DFT results

DFT (r2SCAN) gives a single F atom inserted into amorphous W36Si14N50 (results from individual cells averaged) (remark: not checked against measurements; a cell of the glass isn't fully settled; the settled glass's own saddles weren't calculated, which makes the barrier unsure; an unconverged hop may be higher; a learned potential made the glass) a zero-point correction to the activation energy of permeation from F2 gas of 0.03 eV.